DFT-r2SCAN run on tetragonal scheelite BiVO4 finished: formation energy from the elements = -2.12 eV/atom
DFT-r2SCAN run on Fe5Ni7 (#123) finished: formation energy from the elements = -0.11 eV/atom
r2SCAN+rVV10 run on avicennite (Tl2O3) finished: formation energy from the elements = -0.84 eV/atom [expt.: formation enthalpy = -394.6 kJ/mol, or -0.818 eV/atom (Mn2O3 type (D5_3), 298 K)]
DFT-r2SCAN run on TaSn (#71) finished: formation energy from the elements = 0.25 eV/atom
DFT-r2SCAN run on SrMgF4 (#36) finished: formation energy from the elements = -4.02 eV/atom
DFT-r2SCAN run on YMn2C2 (#164) finished: formation energy from the elements = -0.25 eV/atom
DFT-r2SCAN run on γ-Ge3N4 (#227) finished: formation energy from the elements = -0.04 eV/atom [expt.: Ge3N4 (phase not stated): formation enthalpy = -15.1 kcal/mol (298 K)]
DFT-r2SCAN run on La2Mo2O9 (P1) finished: formation energy from the elements = -2.88 eV/atom
DFT-r2SCAN run on BaRh3Sb2 (#12) finished: formation energy from the elements = -0.61 eV/atom
r2SCAN+rVV10 run on Pb7Bi (#225) finished: formation energy from the elements = 0.01 eV/atom
DFT-r2SCAN run on Dy2GaSi (#11) finished: formation energy from the elements = -0.85 eV/atom
B3LYP run on Ba8Sr7Bi8In8ZrO48 (P1) finished: formation energy from the elements = -2.02 eV/atom
DFT-r2SCAN run on CaU2O6 (#164) finished: formation energy from the elements = -3.56 eV/atom
HSE06+D3 run on AgCuCdSnSe4 (#82) finished: formation energy from the elements = -0.40 eV/atom
DFT-r2SCAN run on Y2Zr2N3 (R-3m) finished: formation energy from the elements = -1.66 eV/atom
r2SCAN+rVV10 run on ordered CdTe0.25S0.75 (#160) finished: formation energy from the elements = -0.68 eV/atom
r2SCAN+rVV10 run on MgSn2Sb2 (#36) finished: formation energy from the elements = -0.03 eV/atom
DFT-r2SCAN run on SrLaZnRuO6 (P21) finished: formation energy from the elements = -2.39 eV/atom
DFT-r2SCAN run on CaCuZnGe2 (#119) finished: formation energy from the elements = -0.42 eV/atom
DFT-r2SCAN run on β-Mn-type Mo3Al2C finished: formation energy from the elements = -0.20 eV/atom
DFT-r2SCAN run on Y2In (Pnma), no spin finished: formation energy from the elements = -0.48 eV/atom
DFT-r2SCAN run on Rh2Sn (#62) finished: formation energy from the elements = -0.37 eV/atom
r2SCAN+rVV10 run on SeF4 (#19) finished: formation energy from the elements = -1.83 eV/atom
r2SCAN+rVV10 run on Pb2BrClF2 (#129) finished: formation energy from the elements = -1.99 eV/atom